Computed values

Sc3P2S in Immm, No. 71 by DFT (r2SCAN) → E_f -1.91 eV per atom
Zn4Sb7AsO16 in Pm by r2SCAN+rVV10 with the gap of HSE06, with independent particles → imaginary part of the film's refractive index at 193 nm 1.13, refractive index n of the film at 193 nm 2.03
TaNiB2 in C2/m, No. 12, spin-orbit: if heavy by Eliashberg theory (on r2SCAN's linear response, with PBEsol's spin-orbit correction) → Tc (iso. Eliashberg, r2SCAN, incl. any SOC correction) 0.0 K, anisotropic Eliashberg Tc (r2SCAN, with any spin-orbit correction) 0.1 K, r2SCAN electron-phonon coupling constant λ including any spin-orbit correction 0.32, ω_log (r2SCAN, with any SOC correction) 31.3 meV, linear specific heat coefficient γel (r2SCAN, incl. any SOC correction) 4.94 mJ/(mol K²), λ⟨ω²⟩ (r2SCAN, with any SOC correction) 683 meV²
trisodium arsenide in Fm-3m, No. 225 by r2SCANh → E_f -0.52 eV per atom; vs expt.: Na3As (P63/mmc): formation enthalpy -217.7 kJ/mol, or -0.5641 eV/atom